## Ru(0001) surface covered by a quarter monolayer of oxygen on hcp sites in a (2×2) pattern, reaction Ru(tmm)(CO)3 → Ru(tmm)(CO)2* + CO* (Ru(tmm)(CO)3 = tricarbonyl(trimethylenemethane)ruthenium) at a full inhibitor layer of aniline (bound by aniline → C6H6N* + ½ H2; 4.0 per nm²), less one molecule per cell,, 1.76 nm² supercell, gas pressure 10 Pa
transition-state theory on rev-vdW-DF2//r²SCAN+rVV10 results
remark: not checked against measurements; a higher saddle may lie on the way; from a constrained structure, not a true saddle; the product can fall back, so it assumes a further step that takes 1 s; the top may be a constrained point on the way into the layer; with estimated vibrations
log10 of the net rate per site in s⁻¹, ignoring competing reactions (150 °C): -8.0
log10 of the net rate per site in s⁻¹, ignoring competing reactions (250 °C): -9.5
log10 of the net rate per site in s⁻¹, ignoring competing reactions (350 °C): -10.5

## amorphous SiO2 with 4.1×10¹⁴ OH/cm², reaction O-H* + Cu(dmap)2 → O-Cu(dmap)* + Hdmap (Cu(dmap)2 = bis(1-dimethylamino-2-propoxo)copper) at a full inhibitor layer of (dimethylamino)trimethylsilane (bound by SiMe3(NMe2) + H* → SiC3H9* + C2H7N; 2.8 per nm²), 1.45 nm² supercell
rev-vdW-DF2//r²SCAN+rVV10 results
remark: not checked against measurements; one patch of a glass that a learned potential made; the slab has a lower form
transition-state energy (relative to the separated reactants): 1.35 eV
reaction energy (from the separated reactants to the adsorbed products): 1.18 eV
reaction energy (from the separated reactants to the separated products): 1.35 eV

## GaN(0001) with 75% of the surface Ga atoms bearing OH and 25% bearing H2O, reaction O-H* + Ru(tmm)(CO)3 → O-Ru(CO)3(tmm·H)* (Ru(tmm)(CO)3 = tricarbonyl(trimethylenemethane)ruthenium), 1.05 nm² supercell, gas pressure 10 Pa
transition-state theory on optB88-vdW//r²SCAN+rVV10 results
remark: r2SCAN+rVV10 missed its lab check on sticking probabilities; includes a surface proton's move; other bonds change too; the polar slab has an unscreened field; the slab has a lower form; with estimated vibrations
log10 of the reverse rate constant in s⁻¹ (250 °C): 5.8

## a-Si3N4 surface bearing 4.3 NH2 groups and 4.3 NH groups per nm², reaction N-H* + HfCl4 → N-HfCl3* + HCl at a full inhibitor layer of octylphosphonic acid (bound by OctPO3H2 + NH2* → PC8H18O3* + NH3; 4.3 per nm²), 1.16 nm² supercell
HSE06-D3(BJ)//r²SCAN+rVV10 results
remark: not checked against measurements; from a constrained structure, not a true saddle; its edge-sharing tetrahedra may be unusually reactive; one patch of a glass that a learned potential made; the slab has a lower form
transition-state energy (relative to the separated reactants): 3.18 eV
activation barrier (from the adsorbed state): 3.67 eV
shift of the transition-state energy by the inhibitor (inhibited less uninhibited surface, each at its best site): 4.68 eV

## clean Cu(111), reaction [C4H9S]* + AlEt3 → Et* + [C4H9S]AlEt2 (AlEt3 = triethylaluminium) at a full inhibitor layer of butanethiol (bound by BuSH → C4H9S* + ½ H2; 6.1 per nm²), 1.48 nm² supercell, gas pressure 10 Pa
transition-state theory on optB88-vdW//r²SCAN+rVV10 results
remark: not checked against measurements; a higher saddle may lie on the way; a surface atom is drawn up, over an unknown barrier; an inhibitor lifts off the surface, over an unknown barrier; an unconfirmed saddle; with estimated vibrations
log10 of the net rate per site in s⁻¹, ignoring competing reactions (150 °C): -15.6
log10 of the net rate per site in s⁻¹, ignoring competing reactions (250 °C): -11.8
log10 of the net rate per site in s⁻¹, ignoring competing reactions (350 °C): -9.5

## TiN(100) (clean surface), reaction Ru(cymene)(chd) → Ru(chd)* + cymene* (Ru(cymene)(chd) = (1,3-cyclohexadiene)(p-cymene)ruthenium) at a full inhibitor layer of acetylacetone (enol) (bound by Hacac → C5H7O2* + ½ H2; 3.4 per nm²), 1.78 nm² supercell, gas pressure 10 Pa
transition-state theory on rev-vdW-DF2//r²SCAN+rVV10 results
remark: not checked against measurements; a structure isn't fully relaxed; a surface atom is drawn up, over an unknown barrier; from a constrained structure, not a true saddle; its electronic state is in doubt; the top may be a constrained point on the way into the layer; with estimated vibrations
log10 of the rate constant of the reaction from the adsorbed state in s⁻¹ (250 °C): -60.7

## clean Mo(110), reaction MoCl5 → MoCl4* + Cl* at a full inhibitor layer of 1,3-diisopropylimidazol-2-ylidene (bound by IiPr → C9H15N2* + ½ H2; 2.0 per nm²), 1.54 nm² supercell, gas pressure 10 Pa
transition-state theory on optB88-vdW//r²SCAN+rVV10 results
remark: not checked against measurements; each molecule is taken to wait as the bound ion; from a constrained structure, not a true saddle; the adsorbed precursor is ionized, so this holds only at about one per cell; the reference layer relaxed to a lower form; with estimated vibrations
Arrhenius activation energy of the reaction from the adsorbed state (400 °C): 0.35 eV
log10 of the rate constant of the reaction from the adsorbed state in s⁻¹ (400 °C): 9.4
log10 of the forward rate per site in s⁻¹, ignoring the reverse reaction (400 °C): 4.1

## hydroxylated h-La2O3(0001) with 10.0 OH nm⁻², MoO2Cl2 adsorbed on a full inhibitor layer of aniline (bound by aniline + OH* → C6H6N* + H2O; 3.3 per nm²), 1.20 nm² supercell
transition-state theory on rev-vdW-DF2//r²SCAN+rVV10 results
remark: not checked against measurements; the slab has a lower form; the surface has many forms, and lower ones may exist; with estimated vibrations
Arrhenius activation energy of molecular desorption (400 °C): 0.50 eV
log10 of the rate constant of molecular desorption in s⁻¹ (250 °C): 11.6
log10 of the rate constant of molecular desorption in s⁻¹ (400 °C): 12.7

## pair of bare Ru(0001) and, as its reference, amorphous TiO2 with 4.1 OH/nm², initial uptake of bis(acetylacetonato)dicarbonylruthenium with no inhibitor, precursor pressure of 10 Pa
transition-state theory on r²SCAN+rVV10 (no better than guessing on published processes) results
remark: this method missed its lab check on sticking probabilities; first steps on ideal surfaces, not a film's selectivity; one patch of a glass that a learned potential made; the limits are for a further step that takes 1 s or no time; this approach missed its lab check on selectivity; uptake on Ru(0001) may be too high
lower limit of log10 of the uptake rate on Ru(0001) over that on TiO2 (150 °C): 0.4
lower limit of log10 of the uptake rate on Ru(0001) over that on TiO2 (250 °C): 1.5
lower limit of log10 of the uptake rate on Ru(0001) over that on TiO2 (350 °C): 2.4
upper limit of log10 of the uptake rate on Ru(0001) over that on TiO2 (150 °C): 9.8
upper limit of log10 of the uptake rate on Ru(0001) over that on TiO2 (250 °C): 10.3
upper limit of log10 of the uptake rate on Ru(0001) over that on TiO2 (350 °C): 9.8

## clean Pt(111), reaction Ru(acac)3 → C15H20O6Ru* + H* (by C-H scission; Ru(acac)3 = tris(acetylacetonato)ruthenium), 1.67 nm² supercell, gas pressure 10 Pa
transition-state theory on optB88-vdW//r²SCAN+rVV10 results
remark: r2SCAN+rVV10 missed its lab check on sticking probabilities; assumes that the H is carried off; its electronic state is in doubt; the adsorbed molecule has a nearly broken bond
log10 of the net rate per site in s⁻¹, ignoring competing reactions (150 °C): -3.6
log10 of the net rate per site in s⁻¹, ignoring competing reactions (250 °C): -0.7
log10 of the net rate per site in s⁻¹, ignoring competing reactions (350 °C): 1.3
log10 of the net rate per site in s⁻¹, ignoring competing reactions (450 °C): 1.8

## clean W(110), reaction [C6H6N]* + HfI4 → I* + [C6H6N]HfI3* at a full inhibitor layer of aniline (bound by aniline → C6H6N* + ½ H2; 2.7 per nm²), 1.48 nm² supercell
rev-vdW-DF2//r²SCAN+rVV10 results
remark: not checked against measurements
reaction energy (from the separated reactants to the adsorbed products): -1.32 eV

## amorphous HfO2 with 6.7 OH per nm², reaction O-[C6H15Si]* + HfCl4 → O-HfCl3* + [C6H15Si]Cl at a full inhibitor layer of butyl(dimethylamino)dimethylsilane (bound by SiMe2(nBu)(NMe2) + H* → SiC6H15* + C2H7N; 2.5 per nm²), 1.19 nm² cell, gas at 10 Pa
transition-state theory on HSE06-D3(BJ)//r²SCAN+rVV10 results
remark: not checked against measurements; one patch of a glass that a learned potential made; with estimated vibrations
log10 of the net rate per site in s⁻¹, ignoring competing reactions (150 °C): -19.2
log10 of the net rate per site in s⁻¹, ignoring competing reactions (250 °C): -16.0
log10 of the net rate per site in s⁻¹, ignoring competing reactions (350 °C): -13.7